gas-phase oxidative addition Ru(CH3)Cp(CO) + CH4 → RuH(CH3)2Cp(CO) by r²SCAN-D4 on a saddle from the learned potential OrbMol-v2 (remark: not checked against measurements; DFT didn't confirm this saddle) -> ΔE_el(separated reactants → TS) for step 1 of 2 on the singlet potential energy surface -8.6 kJ mol⁻¹
the gas-phase oxidative addition Rh(C2H4)Cp + Cl2 → Rh(C2H4)CpCl2 by PW6B95-D3(BJ) on a saddle from the learned potential OrbMol-v2 (remark: not checked against measurements; DFT didn't confirm this saddle) -> electronic energy of the singlet transition state relative to the separated reactants -144.7 kJ mol⁻¹
gas-phase ligand exchange between MoH(O)₂Cl and AlH₃ to form MoH₂(O)₂ and AlH₂Cl by PW6B95-D3(BJ) on a saddle from the learned potential OrbMol-v2 (remark: not checked against measurements; DFT didn't confirm this saddle) -> ΔE_el(separated reactants → TS) for step 2 of 2 on the singlet potential energy surface -126.5 kJ mol⁻¹
the gas-phase ligand exchange Ir(cod)Cp + AlCl3 → Ir(cod)Cl + AlCpCl2, cod: 1,5-cyclooctadiene by PBE0-D3(BJ) on a saddle from the learned potential OrbMol-v2 (remark: not checked against measurements; DFT didn't confirm this saddle) -> ΔE_el(separated reactants → TS) for step 1 of 2 on the singlet potential energy surface -1.1 kJ mol⁻¹